Computed values

- perovskite SrTiO₃ with 1 Sr replaced by La and 1 Ti by Al in a supercell of 8 formula units, single quasi-random supercell, zero stress: r2SCAN+rVV10 (remark: not checked against measurements) energy measured from the phase-separated perovskites 0.875 SrTiO₃ + 0.125 LaAlO₃ 25.2 meV per formula unit